- Cr2NbMoN4 (space group P3m1), +1.5% biaxial strain in the (0001) plane: DFT (PBEsol) calculated band gap 0.00 eV
- rutile tin(IV) oxide, at p = 8 GPa: DFT (PBE) hole mass (harmonic mean over directions) 1.471 m_e
- Hf2RhGa (space group Pmmm): PET-OMat-S (machine-learned potential) energy of formation -0.59 eV per atom
- Co4HfZrSi4 (space group C2/m), (100) plane strained biaxially by -1%: DFT (PBE) lattice constant a 10.39 Å, lattice constant b 3.697 Å, lattice constant c 7.396 Å, density 7.728 g/cm³, mean distance to the nearest neighbour 2.357 Å, shortest distance from Si to its first shell of neighbours 2.229 Å
- KScZr2O6 (space group I-42m), constrained to the KScTi2O6 lattice: DFT (PBEsol) mean distance to the nearest neighbour 2.044 Å, mean distance from the Zr site to its 6 nearest neighbours 1.986 Å
- ScTaO4 (space group P-4m2), at 3 GPa: DFT-LDA calculated smallest direct gap 2.882 eV
- Tl3Mg (space group P63/mmc): PET-OMAD-S (machine-learned potential) volume 26.5 Å³ per atom
- GaKO2 (space group P63/mmc): SevenNet-0 (machine-learned potential) lowest optical phonon at the zone centre (negative if imaginary) -125.4 cm⁻¹